Computed values

TiPbBaO4 (I4mm) / r2SCAN / direction-averaged hole mass m_h (harmonic mean) 0.792 m₀
TiS (P63/mmc), under biaxial strain of +0.75% in the (0001) plane / LDA / relative change in the (0001) interplanar spacing -0.526 %